First-principles data

PBEsol+DMFT gives rhombohedral ZnV2N (R-3m, No. 166) a largest persistent d-electron local moment in the paramagnet of 0.228 μB and a max. d-shell μ_inst of 1.867 μB.